Task: estimate the HSE06 ΔSCF on r2SCAN+rVV10 geometries result for a Cl atom (in Cl3Si; bonded to Si; Cl-Si 2.07 Å; one of 2 alike) of the adsorbed product of the step Si2Cl6 → SiCl3* + SiCl3* (SiCl3 = trichlorosilyl) on bare (10-10) facet of hexagonal wurtzite ZnO (adsorbed at a surface density of 0.75 × 10¹⁴ per cm²) (remark: its lab check passed, but had no case like this; the product may have lower forms).
Answer: Cl 2p3/2 binding energy (referenced to the vacuum level of the adsorbate-free surface, calibrated to one measured line) 204.52 eV

Task: estimate the r2SCAN ΔSCF on r2SCAN+rVV10 geometries result for a C atom (in C5HF6O2; bonded to O and 2 C; one of 2 alike) of reacted hexafluoroacetylacetone (enol) (split into C5HF6O2 (on Zr) and H (on O)) on hydroxylated m-ZrO2(-111) at a bridging OH coverage of 4.5 nm⁻² (adsorbed at a surface density of 0.75 × 10¹⁴ per cm²) (remark: not checked against measurements; other products may be lower).
Answer: initial-state part of the C 1s shift (relative to C bonded to O and 2 C in gaseous Hhfac, a mean over 2 such atoms) -0.20 eV

Q: What does optB88-vdW//rev-vdW-DF2 give for the reaction Ru(C6H6)(chd)* → Ru(cyclo[CCHCHCHCHCH])(chd)* + H* on Al-terminated RuAl(100) precovered with 14.9 Al per nm² (1.61 nm² cell, chd: 1,3-cyclohexadiene) (remark: the same calculation in rev-vdW-DF2 missed its lab check on clean surfaces' barriers; the layer is metastable)?
A: The activation energy from the adsorbed reactant is 1.05 eV and the apparent activation energy relative to the gas-phase reactant is 0.08 eV.

Task: estimate the r2SCAN result for the recoil ejection of GeCl from the surface of Cl/Ge(100)-(2×1) (two Cl per dimer, one on each atom) (1.28 nm² cell at 0 K, GeCl group kicked as a whole at 25° from the outward normal and a random open azimuth, 3 Ge-Ge bonds to the surface, its Ge 2.03 Å below the highest atom) (remark: this method missed its lab check on differences between elements' cohesive energies).
Answer: energy to remove a neutral GeCl fragment to infinity without any relaxation 4.82 eV

Task: estimate the r2SCAN+rVV10 with HSE06 band edges result for Pt on Al's site in Al4Sb3As [P-43m] (an ordered alloy, in the growth that favours it most, with chemical potentials relative to the elements of -1.91 eV for Pt and -0.48 eV for Al) (remark: not checked against measurements).
Answer: formation energy at the VBM for charge state +1 2.66 eV, formation energy at the VBM for charge state 0 3.12 eV, formation energy at the VBM for charge state -1 3.95 eV, formation energy at the VBM for charge state -2 5.44 eV, formation energy at the VBM for charge state -3 7.33 eV and defect formation enthalpy with the Fermi energy at midgap 3.12 eV

Q: What does r2SCAN+rVV10//rev-vdW-DF2 give for Si2H6 adsorbed on Si-terminated C54-TiSi2(111) precovered with 5.9 I per nm² (1.36 nm² cell) (remark: the layer has a lower arrangement that the search missed; a rough estimate, and no saddle)?
A: The molecular penetration barrier of the covering layer, gas-phase reference is 0.31 eV.

Task: estimate the PBE0-D3(BJ)/SMD//B3LYP-D4 result for the cluster-model (Si10, H-capped, (100)-like) edge SiH(OH)-Si bond under oxidation by H2O2 with HCl in aqueous solution (multi-step oxidation pathway, 3 extra explicit waters, 1 mol L⁻¹ pre-associated etchant) (remark: this method missed its lab check; in ωB97M-V/SMD it lies below a neighboring minimum, so is no barrier from that side).
Answer: relative Gibbs energy of TS1 (Si-O bond forming and H transfer, 25 °C, separated reactants taken as zero) 50.4 kJ mol⁻¹

Q: What does r2SCAN+rVV10 give for rs-AlN with 16.7 cation% B and 16.7 cation% Lu (unstressed, disorder represented by a single Al32B8Lu8N48 quasirandom cell)?
A: The effective coordination number of aluminum is 4.9, the average bond length lav of Al is 2.004 Å, the effective coordination number of lutetium is 5.6, the average bond length lav of Lu is 2.244 Å, the effective coordination number of boron is 3.0 and the average bond length lav of B is 1.491 Å.

Q: What does BEEF-vdW on rescaled rev-vdW-DF2 geometries give for atomic boron incorporated interstitially just below the (110)-oriented Nb surface (1.6 × 10¹⁴ B atoms/cm², most stable position in the 2.15–4.3 Å depth range) (remark: the same calculation in rev-vdW-DF2 missed its lab check on pure metals)?
A: The B absorption energy E_abs referenced to gas-phase BH3 − 3/2 H2 (negative values are exothermic) is -0.77 eV and the energy relative to the adsorbed state B* is -0.08 eV.

Q: What does r2SCAN+rVV10 on rescaled rev-vdW-DF2 geometries give for near-surface F migration away from the bulk at stepped Ir(211) (adsorbed fluorine at 9.6 atoms per nm² (7 per cell), only the most loosely bound atom below the surface, moving from its most favorable site between 2.15 and 4.3 Å deep to the most favorable one at most 2.15 Å deep) (remark: not checked against measurements; the saddle leads to a state with a displaced host atom)?
A: The energy barrier for the entire pathway, neglecting zero-point vibrational energy is 0.31 eV.

Q: What does HSE06 on r2SCAN geometries give for an O atom (bonded to 3 Ga; 1.65 Å from the defect) at interstitial H (charge -1; as a hydroxyl; nearest metals Ga at 2.2 Å, Ga at 2.2 Å, Zn at 2.4 Å, Ga at 2.9 Å and Ga at 3.1 Å) in gallium zinc oxide (amorphous, 2 Ga per 1 Zn) (remark: such values missed their lab check; a learned potential made the glass; metals trap two of the electrons)?
A: The ¹⁷O quadrupole coupling C_Q (eQV_zz/h) is 4.54 MHz.

Task: estimate the rev-vdW-DF2 result for the ZrSSe-on-ZrS2 bilayer, AbC AbC stacked, with the ZrSSe layer ordered Se-Zr-S upward (stacking order: bottom → top, anions: uppercase, in-plane lattices: strained to match) (remark: not checked against measurements).
Answer: valence-band maximum (VBM) vs. vacuum above the slab -5.953 eV and conduction band minimum relative to the top vacuum level -5.461 eV

Q: What does CCSD(T)//ωB97X-D3(BJ) give for the gas-phase dissociative ionization e⁻ + AsMe2(tBu) → AsMe(tBu) + CH3⁺ + 2 e⁻ (remark: not checked against measurements)?
A: The thermodynamic energy threshold E_thr at 0 K is 12.56 eV.

Q: What does optB88-vdW//rev-vdW-DF2 give for the reaction NiCp2* → Ni(cyclo[CCHCHCHCH])(Cp)* + H* on Ni/Si-terminated NiSi(010) (axes b < a < c) (remark: this method puts whole depositions too far uphill; an adsorbate's ring lies on the surface, and has nearly left its metal)?
A: The reaction energy for separately adsorbed reactants and products is -1.60 eV.

Q: What does optB86b-vdW give for a 0°-aligned MoS2 bilayer undergoing interlayer slip from AbA-BcB to AbA-CaC stacking (sites labeled bottom to top, uppercase for anions and lowercase for cations) (remark: not checked against measurements; this method probably binds layers somewhat too strongly)?
A: The interlayer E_bind is 25.02 meV Å⁻², the energy barrier for interlayer sliding is 15.43 meV per unit cell and the area-normalised energy barrier to interlayer sliding is 1.783 meV Å⁻².

Q: What does rev-vdW-DF2 give for the band of the umbrella of CH3 bonded to S (one mode per cell) at the reacting site after the step OH* + MeSO3H → O3SMe* + H2O on hydroxylated m-HfO2(-111) with 2.3 terminal and 2.3 bridging OH groups per nm² (1.3 nm² surface cell) (remark: such values missed their lab check in r2SCAN+rVV10; the product may have lower forms)?
A: The harmonic frequency is 1301 cm-1.

Task: estimate the r2SCAN result for a-In-Sn-O (In:Sn = 5:1) containing an H_i defect (charge state q = -1, hydroxyl with r(O–In) = 2.06, 2.06 Å and r(H···O) = 1.41 Å to the next O) (remark: a learned potential made the glass; this method's wavenumbers just missed their lab check).
Answer: calculated harmonic O-H stretch frequency 2017 cm-1, O–H bond distance 1.056 Å and Bader charge on H 0.64 e

Task: estimate the r2SCAN+rVV10//rev-vdW-DF2 result for SiHCl3* → SiHCl2* + Cl* on the Si-terminated NbSi2(10-12) surface with 7.8 CH3/nm² preadsorbed (supercell area of 1.53 nm²) (remark: the same calculation in rev-vdW-DF2 missed its lab check on clean surfaces' barriers; the barrier may be too high, as the path starts above the reactants' lowest state; the surface itself rearranges; the layer rearranges into a higher form than its reference, and a lower one may exist; may include a further rebuilding of the surface; the barrier may be too low, as DFT didn't follow the whole path).
Answer: apparent activation energy relative to the gas-phase reactant 2.40 eV

Q: What does rev-vdW-DF2 give for the band of the Si-O stretch of O bonded to Ru and Si (one mode per cell) at the reacting site before the step O-Ru(C5H5)* + HCOOH → O-Ru(O2CH)* + CpH (earlier: RuCp2 binds at O-H and loses Cp as CpH) on Q³ α-cristobalite SiO2(101) surface (4.9 SiOH nm⁻²) (1.6 nm² surface cell)?
A: The bond length averaged over the stretching bonds is 1.605 Å.

Q: What does LAK with a full core hole on r2SCAN geometries give for the O atom (of those within 4 Å) whose 1s level changes most at an O vacancy (charge +2) in indium gallium oxide (amorphous, 1 In per 1 Ga) (remark: such values missed their lab check; a learned potential made the glass; some sites aren't minima in HSE06; some sites include a lasting rearrangement of the glass)?
A: The mean shift of the O K-edge absorption onset for the 10 sites coordinated by 2 In and 1 Ga, relative to the same atom in the defect-free structure is -0.21 eV, the mean shift of the O K-edge absorption onset for the 3 sites coordinated by 2 In and 2 Ga, relative to the same atom in the defect-free structure is 0.13 eV, the averaged shift in the absorption threshold energy of the O K edge relative to the same atom without the defect, 3 sites bonded to 3 In is -0.46 eV, the mean shift of the O K-edge absorption onset for the 9 sites coordinated by 3 In and 1 Ga, relative to the same atom in the defect-free structure is 0.10 eV, the averaged shift in the absorption threshold energy of the O K edge relative to the same atom without the defect, 3 sites bonded to 4 In is 0.11 eV and the mean shift of the O K-edge absorption onset for the 9 sites coordinated by 1 In and 2 Ga, relative to the same atom in the defect-free structure is -0.05 eV.

Task: estimate the r2SCAN+rVV10 result for the band of the W-C stretch of CH bonded to two C and W (mixed with the skeletal bend at CH bonded to two C and three W; bend of CH bonded to two C and W; the higher in wavenumber of 2 such; one mode per cell) at the reacting site after the step RuCp2 → Ru(C5H5)* + C5H5* on bare W(110) (1.1 nm² cell) (remark: the product may have lower forms).
Answer: bond length averaged over the stretching bonds 2.142 Å, Cartesian spring constant between the bonded atoms along the internuclear axis 9.1 eV/Å² and assigned motion's contribution to the vibrational band 28 %

Q: What does rev-vdW-DF2 give for a 4-atom Ti cluster on monolayer MoSe2 (lowest form found, unreacted with the surface) (remark: the same calculation in r2SCAN+rVV10 missed its lab check; rests on an intact structure that is metastable against reacting with the surface)?
A: The island binding energy per atom with respect to well-separated adatoms (> 0 if bound) is 1.34 eV, the single-atom removal energy, referenced to an isolated adatom on the surface is 1.24 eV, the energy per atom relative to the bulk metal is 1.86 eV, the average binding energy per atom of the supported cluster, free-atom reference (positive = bound) is 3.52 eV and the energy cost of dividing into two surface-bound clusters with 2 and 2 atoms is 2.91 eV.

Q: What does LAK on r2SCAN geometries give for an O atom (bonded to 2 In and 2 Ga at 2.01 to 2.34 Å) in amorphous phase of In-Ga-Zn-O with 1:2:1 cation stoichiometry (undefected host, quenched structure no. 7) (remark: such values missed their lab check; a learned potential made the glass; the sign means little, as η is near 1)?
A: The ¹⁷O quadrupole coupling C_Q (eQV_zz/h) is -1.66 MHz.

Task: estimate the HSE06 result for the complex formed by a silicon-on-carbon antisite and oxygen at an interstitial site in 4H-SiC [P6_3mc] (4H polytype, charge -1, spin 1/2, on the hexagonal site of C, about Cs symmetry, nucleus: Si with 1 O at 1.82 Å and 4 Si at 2.15 to 2.24 Å, part of the defect and with the most spin) (remark: this charge is never the stable one; the isotropic part lacks core polarization).
Answer: isotropic hyperfine constant a(²⁹Si) -70.5 MHz and anisotropic part b of the silicon-29 hyperfine interaction (where A∥ = a + 2b) -18.4 MHz

Q: What does LAK on r2SCAN geometries give for an O atom (bonded to 1 In and 2 Ga; 3.65 Å from the defect) at an O vacancy holding one H (charge -1; as H on metal; the missing O was bonded to 4 Ga; nearest metals Ga at 1.4 Å, Ga at 1.8 Å, Ga at 2.3 Å, Ga at 2.5 Å and Ga at 3.3 Å) in indium gallium oxide (amorphous, 1 In per 5 Ga) (remark: such values missed their lab check; a learned potential made the glass; it may ionize in a larger cell; metals trap two of the electrons, and in HSE06 such forms are almost never as stable as charge +1)?
A: The ¹⁷O quadrupole coupling C_Q (eQV_zz/h) is 4.56 MHz.

Q: What does RPBE-D3//r2SCAN+rVV10 give for NH2 on F/H-terminated GaN(10-10) (one F atop every surface Ga, one H atop every surface N) (1.01 intact molecules per nm²) (remark: not checked against measurements)?
A: The adsorption energy E_ads (negative = exothermic) is -0.53 eV.

Task: estimate the r2SCAN+rVV10//rev-vdW-DF2 result for the surface reaction Si2H6_ads → SiH3SiH2_ads + H_ads on Ru(10-15) with 8.9 × 10¹⁴ cm⁻² of preadsorbed O (supercell area of 1.35 nm²) (remark: the same calculation in rev-vdW-DF2 missed its lab check on clean surfaces' barriers; it may split as it lands; the search may have missed a lower arrangement of the layer; the barrier may be too low, as DFT didn't follow the whole path).
Answer: activation energy from the adsorbed reactant 0.11 eV

Q: What does HSE06 ΔSCF on r2SCAN+rVV10 geometries give for a Ga atom (in C2H7GaNO; bonded to O and N, and to 2 O of the surface) of the adsorbed product of the step O-Ga(NMe2)2* + H2O → O-Ga(NMe2)(OH)* + HNMe2 (earlier: Ga(NMe2)3 monomer binds at O-H and loses NMe2 as HNMe2) on InGaZnO4 (amorphous, 6.9 surface OH per nm²) (adsorbed at a surface density of 0.86 × 10¹⁴ per cm²) (remark: not checked against measurements; one small patch, and a learned potential made the glass; the surface is metastable, as it has a lower form; the product may have lower forms)?
A: The core-level Ga 2p3/2 binding-energy shift (relative to Ga bonded to 3 N in gaseous Ga(NMe2)3) is -0.14 eV.

Q: What does r2SCAN give for Zn2SnO4 (P4122) with F on 3.12% of the O sites (1.5×10²¹ cm⁻³) (periodic array of neutral dopants, site beside 3 Zn and 1 Sn, at the undoped r2SCAN lattice, site symmetry 1, no spin-orbit coupling) (remark: not checked against measurements; another form is close in energy, and other methods may prefer it)?
A: The EV(doped) − EV(undoped) with the host cores aligned is -0.047 eV, the spectral weight PKm(k) of the valence band edge state is 93 %, the projection of the VBM state onto F is 0.1 %, the conduction-band shift ΔEc relative to the undoped crystal, aligned at the host cores is -0.122 eV, the Bloch character retained by the conduction band edge is 99 % and the CBM weight on F is 0.8 %.

Q: What does binary-encounter-Bethe (BEB) theory on G0W0 levels//ωB97X-D3(BJ) give for gaseous IrCp(PMe3) (name: (cyclopentadienyl)(trimethylphosphine)iridium) (remark: not checked against measurements)?
A: The total electron ionization (EI) cross-section maximum is 36.1 Å² and the peak position of the electron-impact ionization cross section is 66 eV.

Task: estimate the r2SCAN result for Ge on La's site next to a vacancy of O in hexagonal La2O3 [P-3m1] (charge +1, on the O site with 4 La at 2.37 to 2.45 Å).
Answer: Bader effective charge of an individual O atom at a distance of 2.2 Å from the defect center -1.38 e, 2-atom average of the O net atomic charge (Bader) at 2.7 Å from the defect center -1.36 e, Bader effective charge of an individual La atom at a distance of 3.0 Å from the defect center 2.08 e, 2-atom average of the La net atomic charge (Bader) at 3.1 Å from the defect center 2.07 e, 2-atom average of the O net atomic charge (Bader) at 3.2 Å from the defect center -1.41 e and 2-atom average of the O net atomic charge (Bader) at 3.3 Å from the defect center -1.38 e

Q: What does harmonic transition-state theory on optB88-vdW//rev-vdW-DF2 give for the reaction CH3CH2I* → CH2CH2I* + H* on Mo(110) precovered with 1.7 C6H6 per nm² (1.75 nm² cell) (remark: the same calculation in rev-vdW-DF2 missed its lab check on clean surfaces' barriers; the saddle is mainly another motion than the bond's breaking; may be too fast, as any rise to the separated fragments isn't counted; a reactant or product has no intact minimum; further bonds break past the saddle)?
A: The decadic logarithm of the forward rate coefficient in s⁻¹ at 200 °C is 13.0, the decadic logarithm of the forward rate coefficient in s⁻¹ at 300 °C is 12.9 and the decadic logarithm of the forward rate coefficient in s⁻¹ at 400 °C is 12.9.